{"compound": "monoclinic ZrO2", "space_group": "P21/c", "system": "As on O's site, charge +2, spin 1/2, on the O site with 3 Zr at a mean 2.09 Å, about C1 symmetry, nucleus: Zr with 6 O at 2.03 to 2.34 Å and 1 As at 2.86 Å, 2.86 Å from the atom with the most spin", "method": "DD-PBE0 on HSE06 geometries", "remark": "this charge is never the stable one", "quadrupolar coupling constant of ⁹¹Zr [MHz]": -42.5, "spin density integrated over the atom's Voronoi cell [electrons]": 0.100}